First-principles data

DFT (PBEsol) predicts that Ni4Cu5Al3 (P3m1) has a mean density of states in a window of roughly ±0.4 eV centred on E_F of 0.473 states/eV per atom.